Calculated properties

Calculations on Sn<sub>2</sub>In<sub>5</sub>MgNi<sub>4</sub> (P-42m) with DFT (LDA) yield a density of states within about 0.4 eV of the Fermi level of 0.427 states/eV per atom and an energy of mixing from Ni4Mg3In5 and Ni4In5Sn3 in the P-43m structure of -3.930 meV/atom.

With DFT (r2SCAN), we obtain for CsIF (I4/mmm) a volume of 34.4 Å³ per atom.

Calculations on Sn<sub>2</sub>CuNiCo (P3m1) (on the lattice of CoNiCuAl2) with DFT-PBEsol yield a lowest optical phonon at the zone centre (negative if imaginary) of 134.6 cm⁻¹.

Calculations on Ta<sub>2</sub>Hf<sub>2</sub>C<sub>3</sub>N (Pmmm) with DFT-PBEsol yield an elastic Debye temperature of 559.7 K.

Calculations on ordered Cs<sub>2</sub>PtSTe<sub>0.5</sub>Se<sub>0.5</sub> (Cm) (at 4 GPa) with PET-OMAD-S (machine-learned potential) yield a volume of 27.8 Å³ per atom.

With DFT-PBEsol, we obtain for ordered ZrIn<sub>0.5</sub>Al<sub>0.5</sub> (P4/mmm) a resistivity times mean free path, ρλ (mean over directions) of 11.39 10⁻¹⁶ Ω m², a resistivity times mean free path, ρλ (in the basal plane) of 8.745 10⁻¹⁶ Ω m², a resistivity times mean free path, ρλ (along c) of 28.91 10⁻¹⁶ Ω m², a Poisson's ratio (Hill average) of 0.278, a longitudinal speed of sound in a polycrystal of 5.190 km/s and a transverse speed of sound in a polycrystal of 2.877 km/s.

Calculations on ScCsTe<sub>2</sub> (P6<sub>3</sub>/mmc) with BEEF-vdW yield a formation energy of -1.25 eV per atom.

Calculations on AgPd<sub>2</sub>Sc<sub>3</sub> (P4/mmm) with MACE-MPA-0 (machine-learned potential) yield a shear modulus (Hill average) of 30.37 GPa, a Young's modulus (Hill average) of 81.44 GPa, an elastic constant C11 of 114.9 GPa, an elastic constant C12 of 70.99 GPa, an elastic constant C13 of 70.01 GPa and an elastic constant C33 of 115.2 GPa.

With hybrid DFT (HSE06), we obtain for Zn3GaAlS6 (R3m) a volume of 19.6 Å³ per atom.

With DFT-PBEsol, we obtain for Zr4GaSnN2 (P-6m2) a bulk modulus of 156 GPa.

Calculations on LaYLuAlO6 (R3) with DFT (LDA) yield a calculated band gap of 4.25 eV.

With DFT-PBEsol, we obtain for Al<sub>4</sub>Ir<sub>6</sub>VTa (I4/mmm) a density of states within about 0.4 eV of the Fermi level of 0.373 states/eV per atom.